First-principles data

compound; system; theory; remark; energy of the parent bulk crystal relative to the bulk monoclinic (P21/c) phase [meV per cation]
a free-standing (111) film of 8 cation layers cut from cubic P-43m HfO2; bare, held to its symmetry; one-shot HSE06 on r2SCAN+rVV10 orbitals and geometries; not checked against measurements; 184.8